First-principles data

Al1 H6 O6 Sc1 (R-3); PBE0; computed Eg^dir: 8.10 eV; ρ: 2.66 g/cm3
Cu1 F5 Sb1 (P21); r²SCAN; computed Eg^dir: 1.71 eV
Bi2 O6 W1 (Aea2); r²SCAN; computed Eg^dir: 2.52 eV
MnSiO3 (R-3); r²SCAN+U; computed Eg^dir: 4.37 eV
Be4 Mg1 Se4 Te1 (I-4); HSEsol; computed Eg^dir: 3.57 eV; computed Eg^SOC: 3.05 eV; ρ: 4.32 g/cm3; formation energy with respect to competing phases: 48 meV atom⁻¹
In1 K1 S6 Sn2 (Cm); HSE06; computed Eg^dir: 2.80 eV
O7 Pa2 Si1 (I222); HSE06; computed Eg^dir: 4.32 eV
Li3Co4Cr3O10 (C2); r²SCAN+U; computed Eg^dir: 2.57 eV
Cd2 Cs3 O4 Rb1 (P21); r²SCAN; computed Eg^dir: 2.10 eV
Cl1 La1 S1 (Pnma); PBE; computed Eg^dir: 1.91 eV
As1 Mg1 Se1 Y1 (R3m); HSE06; computed Eg^dir: 2.52 eV; ρ: 4.80 g/cm3
Ag1 O2 Y1 (R-3m); HSE06; computed Eg^dir: 4.36 eV
AgAu4I5 (I-42m); HSE06+D3; computed Eg^dir: 1.82 eV; ρ: 8.31 g/cm3; formation energy with respect to competing phases: 66 meV atom⁻¹
F6 Pb1 Pt1 (R-3); HSE06; computed Eg^dir: 4.46 eV
RbOH·H2O (Cmc21); HSE06; computed Eg^dir: 6.13 eV
Cl13 Mg1 Mn4 Na2 (C2/m); r²SCAN+U; computed Eg^dir: 0.07 eV